Calculated properties

At the rev-vdW-DF2 level, an ordered monolayer of the amine C4H11N (R-NH2 → RNH2*, R = butyl) on clean Ni(111) single-crystal surface (remark: this kind of calculation missed its lab check) shows a surface density that minimises the energy per adsorbed molecule (3.85, 4.81 and 5.5 compared) of 3.85 molecules/nm². At the BEEF-vdW on rev-vdW-DF2 geometries level, an ordered monolayer of the alkyne C8H6 (R-C≡CH → RCC* + ½ H2, R = phenyl) on unfunctionalized RuAl(110) (remark: this kind of calculation missed its lab check; r2SCAN+rVV10's magnetism here may be an artefact) shows an optimal packing density in terms of energy per molecule, comparing 3.19 and 3.99 of 3.99 molecules/nm². According to rev-vdW-DF2, an ordered monolayer of the thiol C4H10S (R-SH → RS* + ½ H2, R = butyl) on clean Al(111) single-crystal surface (remark: this kind of calculation missed its lab check) has a surface density that minimises the energy per adsorbed molecule (3.63, 4.15 and 4.84 compared) of 3.63 molecules/nm².